RbSe (space group P31m) by r²SCAN -> unit cell dimension a 9.347 Å, cell parameter along the c axis 6.246 Å
Cd2Cu9Ca (space group P4/mbm) by HISS -> DOS near E_F (about ±0.4 eV) 0.262 states/eV per atom
AlWMo2Nb2 (space group Cm) by r²SCAN -> density 9.914 g cm⁻³, mean nearest-neighbour (NN) spacing 2.704 Å, unit cell dimension a 9.920 Å, lattice parameter b 3.219 Å, cell parameter along the c axis 6.490 Å, lattice parameter β (conventional cell) 107.9 degrees
InZr3CN (space group P-3m1) by DFT-LDA -> DOS near E_F (about ±0.4 eV) 0.380 states/eV per atom
UNI (space group P4/nmm) by GGA-PBEsol (remark: doubtful) -> DOS near E_F (about ±0.4 eV) 1.446 states/eV per atom, degree of spin polarisation around E_F 93.30 %
Ru12Sc2P7 (space group P-6), Cl-for-P substitution (7-fold site), 1-in-14 replacement by r²SCAN -> DOS near E_F (about ±0.4 eV) 0.402 states/eV per atom
D03 Fe3Ge, Si-for-Ge substitution, 1-in-8 replacement by DFT-LDA -> DOS near E_F (about ±0.4 eV) 0.972 states/eV per atom, degree of spin polarisation around E_F -4.50 %, highest spin moment of any atom 2.496 μB
InRh2La2(100) surface (space group P4/mbm), 7.6 Å thick layer by MS-B86bl (remark: doubtful: it includes the strain energy of another functional's geometry) -> surface energy γ 0.91 J m-2
wolframite-type TaScO4 (space group P2/c), Br-for-O substitution (next to 2 Sc and 1 Ta), 1-in-16 replacement by vdW-DF2 (remark: doubtful: differences from other cells or methods may come from unequal k-meshes, smearings or other settings) -> highest spin moment of any atom 0.434 μB
chalcopyrite MgSiP2 by GGA-PBEsol -> K_0 76 GPa
inverse Heusler CoMn2Sb(110) surface, 4.2 Å thick layer by vdW-DF-cx -> magnetic moment per atom 2.11 μ_B/atom
Al3AgSc4 (space group Pmmm), neutral vacancy on the Sc sublattice (next to 2 Ag and 6 Al), 32-atom host supercell by HSE -> DOS near E_F (about ±0.4 eV) 0.460 states/eV per atom
NiPdSb (space group F-43m), Si-for-Sb substitution, 1-in-8 replacement by HSE (remark: doubtful: it includes the strain energy of another functional's geometry) -> substitution energy 0.70 eV
C15 Cr2Nb, Cu-for-Nb substitution, 1-in-8 replacement by TPSS -> DOS near E_F (about ±0.4 eV) 0.916 states/eV per atom
Ni2VSi3 (space group R3m), neutral vacancy on the Ni sublattice (next to 5 Si and 3 V), 24-atom host supercell, chemical potentials taken from the elemental phases by OFR2 (remark: doubtful: it includes the strain energy of another functional's geometry) -> formation enthalpy 1.68 eV
linzhiite (FeSi2), (110) surface, 11.4 Å thick layer by HISS -> calculated electronic band gap 0.00 eV [experiment: bulk FeSi2 (Cmce): band gap = 0.88 eV (thermal gap extrapolated to 0 K, intrinsic resistivity)]
ZnKAsO4 (space group C2) by MACE-MPA-0 (machine-learned potential) -> atomic volume 18.0 A^3/atom
Ba2YS3, (010) film, about 13 Å thick (on the ordered crystal's own axes) by SOGGA -> vacuum work function 2.52 eV
L12 AlPt3 by r²SCAN -> unit cell dimension a 3.891 Å, density 17.26 g cm⁻³, mean nearest-neighbour (NN) spacing 2.751 Å, average distance between Pt and its 12 nearest neighbours 2.751 Å [experiment: a = 3.877 Å (L1_2); AlPt3 (phase not stated): density = 17.453 g/cm³ (X-ray)]
InGa3Al2N6 (space group P2), neutral N vacancy (next to 1 Al, 2 Ga and 1 In), 24-atom cell by r²SCAN (remark: doubtful: the moment doesn't fit the electron count, so bands are partly filled on this k-mesh) -> net spin magnetic moment per cell 0.851 μB, highest spin moment of any atom 0.133 μB
Au2CaGe2 (space group I4/mmm), neutral H interstitial, 25-atom host supercell by BEEF-vdW -> DOS near E_F (about ±0.4 eV) 0.312 states/eV per atom
Nb3TaTi (space group C2/m) by HSE -> calculated electronic band gap 0.00 eV
Ni12Hf2P7 (space group P-6), Zr-for-Hf substitution (18-fold site), 1-in-4 replacement by r²SCAN -> DOS near E_F (about ±0.4 eV) 0.446 states/eV per atom
ZnCo2Si(110) surface (space group Fm-3m), 3.9 Å thick layer by r²SCAN -> vacuum work function 4.80 eV
GaRhLa (space group P6_3/mmc) by PET-OMAD-S (machine-learned potential) (remark: doubtful: it relaxed to a cell whose proportions differ from the given one's by over 8%) -> elastic tensor component C11 101.8 GPa, elastic tensor component C12 144.9 GPa, elastic tensor component C13 67.53 GPa, elastic tensor component C33 63.27 GPa, elastic tensor component C44 11.73 GPa
CuInTe2 (space group I-42d), Co substituting for Cu, 1 in 8 by DD-RSH-CAM -> calculated maximum bandgap in the neighbourhood of the Fermi energy 0.831 eV, highest spin moment of any atom 2.727 μB [experiment: undoped CuInTe2 (chalcopyrite, I-42d): band gap = 0.95 eV (298 K)]
ordered V6MoSi0.5Ge0.5 (space group Fm-3) by HSE (remark: doubtful: it includes the strain energy of another functional's geometry) -> formation energy from the elements -0.24 eV per atom
Zn2Au3Sr (space group P6/mmm) by r²SCAN+SOC -> DOS near E_F (about ±0.4 eV) 0.378 states/eV per atom
Ca3STe2 (space group P-3m1), (11-20) surface, 8.6 Å film by BLYP -> E_vac − E_CBM 2.39 eV
AgRaLiAs2(100) surface (space group I-4m2), 9.2 Å thick layer by HISS (remark: doubtful) -> E_vac − E_CBM 2.66 eV
AlNi9Ta2 (space group P4/mmm), Mo-for-Ta substitution, 1-in-8 replacement by GGA-PBEsol -> substitution energy 1.44 eV
V2Se3 (space group Cm), Mn-for-vanadium substitution (site 2 of 3), 1-in-12 replacement by vdW-DF2 -> calculated highest occupied to lowest unoccupied eigenvalue gap 0.000 eV